Calculated properties

## monoclinic Ba2GeBr6 [#14]
r2SCAN+rVV10 results
splitting of the top two valence bands: 0.22 eV

## Tl2Cu2ZrS4 [C2/m]
r²SCAN results
splitting of the top two valence bands: 0.25 eV

## monoclinic potassium promethium samarium telluride K2PmSmTe4 [#10]
r2SCAN+rVV10 results
splitting of the top two valence bands: 0.00 eV

## monoclinic potassium sodium oxide K5NaO3 [#12]
r²SCAN results
splitting of the top two valence bands: 0.00 eV

## triclinic C20H28N6O6 [#2]
r2SCAN+rVV10 results
splitting of the top two valence bands: 0.03 eV

## BiMoO4F [C2/m]
r²SCAN results
splitting of the top two valence bands: 0.41 eV

## monoclinic rubidium scandium sulfide Rb3ScS3 [#12]
r2SCAN+rVV10 results
splitting of the top two valence bands: 0.00 eV

## Na2C3O2 [C2/c]
r²SCAN results
splitting of the top two valence bands: 0.00 eV

## tetragonal cesium tin chloride Cs3Sn2Cl7 [#139]
r2SCAN+rVV10 results
splitting of the top two valence bands: 0.48 eV

## triclinic C11H10AuCl4N [#2]
r2SCAN+rVV10 results
splitting of the top two valence bands: 0.33 eV

## tetragonal LaPO4 [#141]
r²SCAN results
splitting of the top two valence bands: 0.00 eV

## monoclinic rubidium thallium beryllium fluoride RbTlBe2F8 [#12]
r²SCAN results
splitting of the top two valence bands: 0.00 eV